formula; system; method; remark; initial-state Ga 1s binding-energy shift (relative to its element's mean in the defect-free film) [eV]; initial-state Ga 1s binding-energy shift (relative to the same atom without the defect) [eV]
amorphous InGaZnO4 of low density (5.53 g/cm³); "Ga atom (bonded to 4 O; 3.95 Å from the defect) at an O vacancy holding one H (charge +1; as H on metal; the missing O was bonded to 1 Ga and 3 Zn; nearest metals Ga at 1.9 Å, Zn at 2.1 Å, Zn at 2.7 Å, Zn at 3.3 Å and Zn at 3.4 Å)"; r2SCAN meta-GGA; "not checked against measurements; a learned potential made the glass; without the cell's charged background, about 0.2 eV higher per unit of positive charge; with the core hole its sign may differ"; 0.06; 0.03
amorphous In-Ga oxide (In:Ga = 3:1); "Ga atom (bonded to 4 O; 2.58 Å from the defect) at an O vacancy (charge +2; the missing O was bonded to 2 In and 2 Ga; nearest metals In at 2.2 Å, Ga at 2.4 Å, In at 2.5 Å, Ga at 2.6 Å and Ga at 3.4 Å)"; r2SCAN meta-GGA; "not checked against measurements; a learned potential made the glass; includes a lasting rearrangement of the glass; without the cell's charged background, about 0.2 eV higher per unit of positive charge; with the core hole its sign may differ"; 0.10; 0.36
amorphous In-Ga-O with In:Ga = 1:2; "Ga atom (bonded to 5 O; 3.62 Å from the defect) at interstitial H (charge +1; as a hydroxyl; nearest metals Ga at 2.5 Å, Ga at 2.5 Å, Ga at 2.7 Å, Ga at 3.3 Å and Ga at 3.5 Å)"; r2SCAN meta-GGA; "not checked against measurements; a learned potential made the glass; without the cell's charged background, about 0.2 eV higher per unit of positive charge; with the core hole its sign may differ"; 0.05; 0.04
amorphous Ga-Zn-O with Ga:Zn = 1:2; "Ga atom (bonded to 4 O; 3.35 Å from the defect) at interstitial H (charge +1; as a hydroxyl; nearest metals Zn at 2.5 Å, Zn at 2.5 Å, Zn at 2.7 Å, Zn at 2.9 Å and Zn at 3.2 Å)"; r2SCAN meta-GGA; "not checked against measurements; a learned potential made the glass; includes a lasting rearrangement of the glass; without the cell's charged background, about 0.2 eV higher per unit of positive charge; with the core hole its sign may differ"; -0.42; -0.18
amorphous multicomponent oxide with In, Ga and Zn cations in a mole ratio of 5:1:3; "Ga atom (bonded to 4 O; 2.98 Å from the defect) at interstitial H (charge -1; as a hydroxyl; nearest metals Zn at 2.3 Å, Zn at 2.6 Å, Zn at 2.6 Å, In at 2.7 Å and Ga at 3.0 Å)"; r2SCAN meta-GGA; "not checked against measurements; a learned potential made the glass; it may ionize in a larger cell; metals trap two of the electrons, and in HSE06 such forms are almost never as stable as charge +1; without the cell's charged background, about 0.2 eV higher per unit of positive charge; with the core hole its sign may differ"; 0.28; 0.08
amorphous multicomponent oxide with In, Ga and Zn cations in a mole ratio of 1:4:1; "Ga atom (neighbours O at 1.82, 1.87, 1.88 and 1.88 Å; nearest metal Ga at 2.87 Å; 3.72 Å from the defect) at interstitial H (charge +1; as a hydroxyl; nearest metals In at 2.5 Å, In at 2.7 Å, Ga at 3.0 Å, In at 3.2 Å and In at 3.3 Å)"; r2SCAN meta-GGA; "not checked against measurements; a learned potential made the glass; without the cell's charged background, about 0.2 eV higher per unit of positive charge; with the core hole its sign may differ"; 0.32; 0.56
amorphous In-Ga-Zn oxide (In:Ga:Zn = 4:2:3); "Ga atom (bonded to 4 O; 3.26 Å from the defect) at an O vacancy holding two H (charge +2; as one H on metal and a hydroxyl; the missing O was bonded to 1 In, 1 Ga and 2 Zn; nearest metals Ga at 1.8 Å, Zn at 2.1 Å, In at 2.5 Å, Zn at 2.9 Å and Zn at 3.5 Å)"; r2SCAN meta-GGA; "not checked against measurements; a learned potential made the glass; without the cell's charged background, about 0.2 eV higher per unit of positive charge; with the core hole its sign may differ"; 0.06; 0.08
amorphous In-Ga-O with In:Ga = 1:5; "Ga atom (neighbours O at 1.86, 1.87, 1.89, 2.07 and 2.21 Å; nearest metal Ga at 2.72 Å; 3.47 Å from the defect) at interstitial H (charge +1; as a hydroxyl; nearest metals Ga at 2.3 Å, Ga at 2.6 Å, Ga at 2.6 Å, Ga at 2.7 Å and Ga at 2.9 Å)"; r2SCAN meta-GGA; "not checked against measurements; a learned potential made the glass; without the cell's charged background, about 0.2 eV higher per unit of positive charge; with the core hole its sign may differ"; 0.72; 0.58
amorphous multicomponent oxide with In, Ga and Zn cations in a mole ratio of 4:1:1; "Ga atom (bonded to 5 O; 3.02 Å from the defect) at an O vacancy holding one H (charge -1; as H on metal; the missing O was bonded to 3 In and 1 Ga; nearest metals In at 1.6 Å, In at 1.7 Å, In at 2.5 Å, In at 3.3 Å and In at 3.4 Å)"; r2SCAN meta-GGA; "not checked against measurements; a learned potential made the glass; it may ionize in a larger cell; metals trap two of the electrons, and in HSE06 such forms are almost never as stable as charge +1; without the cell's charged background, about 0.2 eV higher per unit of positive charge; with the core hole its sign may differ"; 0.27; 0.02
amorphous In-Ga oxide (In:Ga = 1:1); "Ga atom (bonded to 4 O; 2.80 Å from the defect) at interstitial H (charge +1; as a hydroxyl; nearest metals In at 2.6 Å, Ga at 2.8 Å, In at 2.8 Å, Ga at 3.0 Å and Ga at 3.0 Å)"; r2SCAN meta-GGA; "not checked against measurements; a learned potential made the glass; without the cell's charged background, about 0.2 eV higher per unit of positive charge; with the core hole its sign may differ"; -0.04; 0.23
amorphous Ga-Zn oxide (Ga:Zn = 5:1); "Ga atom (bonded to 5 O; 3.98 Å from the defect) at interstitial H (charge -1; as a hydroxyl; nearest metals Ga at 2.4 Å, Ga at 2.4 Å, Zn at 2.9 Å, Ga at 2.9 Å and Ga at 3.3 Å)"; r2SCAN meta-GGA; "not checked against measurements; a learned potential made the glass; metals trap two of the electrons, and in HSE06 such forms are almost never as stable as charge +1; without the cell's charged background, about 0.2 eV higher per unit of positive charge; with the core hole its sign may differ"; -0.27; -0.03
amorphous Ga-Zn-O with Ga:Zn = 1:5; "Ga atom (bonded to 4 O; 3.99 Å from the defect) at an O vacancy holding two H (charge 0; as two H on metals; the missing O was bonded to 2 Ga and 1 Zn; nearest metals Ga at 1.7 Å, Zn at 1.9 Å, Ga at 2.9 Å, Zn at 3.4 Å and Zn at 3.6 Å)"; r2SCAN meta-GGA; "not checked against measurements; a learned potential made the glass; includes a lasting rearrangement of the glass; with the core hole its sign may differ"; -0.05; -0.28
amorphous multicomponent oxide with In, Ga and Zn cations in a mole ratio of 1:3:2; "Ga atom (bonded to 5 O; 3.74 Å from the defect) at an O vacancy (charge +2; the missing O was bonded to 2 In, 1 Ga and 1 Zn; nearest metals In at 2.1 Å, Ga at 2.2 Å, Zn at 2.5 Å, Zn at 3.6 Å and In at 3.6 Å)"; r2SCAN meta-GGA; "not checked against measurements; a learned potential made the glass; without the cell's charged background, about 0.2 eV higher per unit of positive charge; with the core hole its sign may differ"; 0.52; 0.18
amorphous multicomponent oxide with In, Ga and Zn cations in a mole ratio of 2:1:1; "Ga atom (bonded to 4 O; 3.23 Å from the defect) at interstitial H (charge -1; as a hydroxyl; nearest metals Zn at 2.4 Å, Zn at 2.5 Å, In at 2.6 Å, In at 2.8 Å and In at 3.0 Å)"; r2SCAN meta-GGA; "not checked against measurements; a learned potential made the glass; metals trap two of the electrons, and in HSE06 such forms are almost never as stable as charge +1; without the cell's charged background, about 0.2 eV higher per unit of positive charge; with the core hole its sign may differ"; 0.19; 0.07
amorphous multicomponent oxide with In, Ga and Zn cations in a mole ratio of 3:1:2; "Ga atom (bonded to 5 O; 2.43 Å from the defect) at an O vacancy holding one H (charge +1; as H on metal; the missing O was bonded to 2 In and 1 Ga; nearest metals In at 2.0 Å, In at 2.4 Å, Ga at 2.4 Å, Ga at 3.2 Å and Zn at 3.5 Å)"; r2SCAN meta-GGA; "not checked against measurements; a learned potential made the glass; without the cell's charged background, about 0.2 eV higher per unit of positive charge; with the core hole its sign may differ"; 0.17; 0.31
amorphous In-Ga-Zn oxide (In:Ga:Zn = 1:2:1); "Ga atom (bonded to 4 O; 3.99 Å from the defect) at an O vacancy holding one H (charge -1; as H on metal; the missing O was bonded to 2 In and 1 Ga; nearest metals Ga at 1.6 Å, In at 1.9 Å, In at 2.3 Å, In at 3.2 Å and Zn at 3.3 Å)"; r2SCAN meta-GGA; "not checked against measurements; a learned potential made the glass; metals trap two of the electrons, and in HSE06 such forms are almost never as stable as charge +1; without the cell's charged background, about 0.2 eV higher per unit of positive charge; with the core hole its sign may differ"; -0.05; 0.08